Simulation summary

We ran PET-OMAD-S (machine-learned potential) on Ti2ZnGe3 in Amm2 (ε_biax = -1% in the (100) plane) and found that its strain energy per atom is 1.907 meV/atom and its average of the two in-plane principal stresses (tension taken as positive) is -1.983 GPa.
When CdZn3Se2Te2 in R3m (+2.25% uniaxial strain along [11-20], other dimensions held) is calculated with Stillinger-Weber (force field), the strain energy per atom is 4.112 meV/atom and the uniaxial stress (+ tensile, − compressive) is 2.128 GPa.
When ordered In0.5Ga0.25Al0.25N in P-42m (biaxially strained by -3% in the (001) plane, cell otherwise fixed) is calculated with PET-OMat-S (machine-learned potential), the strain energy per atom is 25.89 meV/atom and the average of the two in-plane principal stresses (tension taken as positive) is -10.95 GPa.
We ran GGA-PBEsol on ordered Sc0.5Ga0.25Al0.25N in P2/m (uniaxial ε_[100] = +2%, ε⊥ = 0) and found that its strain energy per atom is 4.911 meV/atom and its uniaxial stress (+ tensile, − compressive) is 8.147 GPa.